DFT results

Calculations on the reaction Ru(C6H6)(chd·H)* + H2 → RuH(C6H6)* + chd·H2 on methylated amorphous SiO2 (a model of SiOCH), with 2.8 Si-CH3 and 1.4 OH per nm², carrying the product of O-H* + Ru(C6H6)(chd) → O-Ru(C6H6)(chd·H)* (1.45 nm² surface unit cell, gas-phase pressure of 10 Pa) with transition-state theory on ωB97M-V//r²SCAN+rVV10 (remark: not checked against measurements; a lower path may exist; an unconfirmed saddle; one patch of a glass that a learned potential made; the saddle may be that of another motion; the slab may have a lower form; with estimated vibrations) yield a log10 of the rate constant from the adsorbed state in s⁻¹ at 250 °C of -3.6.